Calculated properties

PBEsol predicts that a (001) slab of Co4FeNi7 (P-1, no. 2) (film thickness 6.0 Å) has a work function of 5.15 eV.

PBEsol gives a (11-20) slab of Cl2FrI (R-3m, no. 166) (film thickness 9.5 Å) an ionization potential of 5.75 eV.